Calculated properties

Crystal  System  Functional  Seebeck coefficient at 600 K (doping 1e+18 per cm³) [μV/K]  Seebeck coefficient at 600 K (doping 1e+19 per cm³) [μV/K]  Seebeck coefficient at 600 K (doping 1e+20 per cm³) [μV/K]  Seebeck coefficient at 600 K (doping 1e+21 per cm³) [μV/K]
monoclinic ZnP2  negative charge carriers (e⁻)  HSE06 + spin-orbit coupling  -598  -404  -231  -78